Calculated properties

compound, space group, case, theory, remark, result
the reaction Rh(hfac)* + H* → Rh* + Hhfac* on Rh(100), -, "Hhfac: hexafluoroacetylacetone (enol), hfac: hexafluoroacetylacetonate", harmonic transition-state theory on r2SCAN+rVV10//rev-vdW-DF2, the same calculation in rev-vdW-DF2 missed its lab check on barriers, "log10 of the backward rate constant in s⁻¹ (300 °C, per site at unit coverages) 4.3"
diffusion of the interstitial B along the coincidence interface of Al3Sc(111) with O-terminated α-quartz SiO2(0001), -, "matched at 3:4 surface cells, rotated by 30°, SiO2 strained by 1.7% and 1.7%", GGA-PBEsol, "the same calculation in r2SCAN missed its lab check; an idealized interface; some host atoms leave their sites in the lowest form; may depend on the cell's width; depends on the coverage, as the displaced atoms near their own image; a lower structure may exist", "migration barrier (along [10-1]) 1.68 eV; migration barrier (along [-12-1]) 1.68 eV; migration barrier in the easiest direction minus the bulk's 0.04 eV; migration barrier in the easiest direction minus the bulk's, plus the segregation energy -1.79 eV"
borophosphosilicate glass with three B and two P to 14 Si (modelled as Si28B6P4O75), -, "reaction B-O + HBr → B-Br + H-O of one molecule with one B-O bond, at one 1.38 Å bond picked as typical, with the attacked B bonded to 3 O, and the leaving O to 1 B and 1 P at an angle of 142° to the bond", r2SCAN+rVV10, not checked against measurements; the glass is a bond-switching model, energy of the molecule beside the bond before it reacts (relative to the free gas and the empty glass) -0.03 eV
Pd2Si, P-62m, "Mg impurity, rich limits set by the pure elements or spontaneous vacancies, ignoring other compounds", optB86b-vdW on r2SCAN geometries, the same calculation in r2SCAN missed its lab check; this route is in doubt, "equilibrium activation energy of diffusion by Pd vacancies, from its most stable site (Pd-rich) 4.69 eV; equilibrium activation energy of diffusion by Pd vacancies, from its most stable site (Si-rich) 1.86 eV"
amorphous In-Zn oxide (In:Zn = 1:1), -, "In atom (bonded to 5 O at 2.10 to 2.22 Å) (the lower in coupling of 2 such), defect-free, quenched sample 7", LAK on r2SCAN geometries, "such values missed their lab check, which had only other elements; a learned potential made the glass; the sign means little, as η is near 1", quadrupole coupling C_Q of ¹¹⁵In 180 MHz
"amorphous mixed oxide of indium, gallium and zinc in the atomic proportions 3:2:1", -, "Ga atom (bonded to 4 O; 3.67 Å from the defect) at an O vacancy holding one H (charge -1; as H on metal; the missing O was bonded to 1 In, 1 Ga and 1 Zn; nearest metals In at 1.9 Å, Ga at 2.0 Å, Zn at 2.4 Å, In at 2.5 Å and Ga at 3.0 Å)", HSE06 on r2SCAN geometries, "such values missed their lab check; a learned potential made the glass; it may ionize in a larger cell; metals trap two of the electrons, and in HSE06 such forms are almost never as stable as charge +1; includes a lasting rearrangement of the glass", quadrupole coupling C_Q of ⁷¹Ga -16.6 MHz
"CHCHCHCHCCHCH on the Al/Cu-terminated η2-CuAl(001) surface, with a the longest and b the shortest cell axis", -, -, rev-vdW-DF2, -, shortest bond from adsorbate C to surface Al 2.01 Å; shortest bond from adsorbate C to surface Cu 2.23 Å; longest C-C bond length within the adsorbate 1.50 Å
clean copper (100) surface, -, "ordered monolayer of the carboxylic acid C13H10O2 (R-COOH → RCOO* + ½ H2, R = biphenyl-4-yl)", BEEF-vdW on rev-vdW-DF2 geometries, "not checked against measurements; a small difference, which magnifies errors", "reaction energy per added molecule (on going from 3.94 to 4.51 per nm², negative if favourable) -0.9 eV; reaction energy per added molecule (on going from 4.51 to 5.26 per nm², negative if favourable) 1.6 eV"
"Si(CH3)3-NHSiH3 + NH4⁺/F⁻ (aqueous Si–N cleavage, SiCN cluster model)", -, "3 further explicit waters, etchant at 1 mol/L, its parts already together, associative path", ωB97M-V/SMD//B3LYP-D4, "this method missed its lab check; in ωB97M-V/SMD it lies below a neighboring minimum, so is no barrier from that side", "Gibbs energy of the second transition state relative to the separated reactants (Si-N breaks, 25 °C) 28.9 kJ/mol"
h-BN, -, "Be–N defect pair (Be_B–N_B), at the measured lattice, charge 0, spin 1/2, about Cs symmetry, nucleus: N with 3 B at 1.43 to 1.44 Å, 2.89 Å from the atom with the most spin", r2SCAN on HSE06 geometries, in a test radical the isotropic part was over 25% off the all-electron value, isotropic ¹⁴N hyperfine coupling a 2.04 MHz; axial ¹⁴N hyperfine coupling b (A∥ = a + 2b) 1.71 MHz
interstitial O near the a-HfO2/a-Al2O3 interface, -, "0.9 Å into the amorphous HfO2 from interface 1, bonded to 1 Hf + 1 O at charge +2, bonded to 2 Al + 1 Hf at charge -2", HSE, one site in one model; this method missed its lab check, isotropic O-17 hyperfine coupling of the atom with the most spin (charge state +1) -45.5 MHz
monoclinic HfO2, -, "In–Ta defect pair (In_Hf–Ta_Hf), in its lowest form at each charge", HSEsol, not checked against measurements, transition level above valence band (+1/0) 0.30 eV; pressure coefficient of the transition level's height above the valence band (+1/0) 0 meV/GPa; pressure coefficient of the transition level's depth below the conduction band (+1/0) 12 meV/GPa
wurtzite AlN, -, "Be–Zr defect pair (Be_Al–Zr_Al), charge +1, spin 1/2, about C1 symmetry, nucleus: Zr with 5 N at 2.02 to 2.90 Å, part of the defect, 3.79 Å from the atom with the most spin", HSE, the isotropic part lacks core polarization, axial ⁹¹Zr hyperfine coupling b (A∥ = a + 2b) -0.20 MHz
product complex of the gas-phase protolysis RuOF4 + HN(CH3)2 → RuO(N(CH3)2)F3 + HF, -, singlet, PBE0-D3(BJ)//ωB97X-D3(BJ), not checked against measurements, enthalpy at 298 K relative to the separated reactants -143.1 kJ/mol
cubic BN (F-43m) doped with S on 6.25% of the N sites (5.3×10²¹ cm⁻³), -, "periodic array of neutral dopants, at the undoped r2SCAN lattice, no spin-orbit coupling", TASK on r2SCAN geometries, the same calculation in HSE06 missed its lab check; the Fermi level is uncertain, Fermi level above the valence band edge 5.954 eV
zinc-blende SiC, -, "Pt substitutional on Si (Pt_Si), 3C polytype, charge +1, spin 1/2, about C1 symmetry, nucleus: C with 3 Si at 1.86 to 1.91 Å and 1 Pt at 2.02 Å, 2.02 Å from the atom with the most spin", PBEsol on HSE06 geometries, -, isotropic ¹³C hyperfine coupling a 6.87 MHz; axial ¹³C hyperfine coupling b (A∥ = a + 2b) 10.0 MHz; net spin on the atom (in its Voronoi cell) 0.103 electrons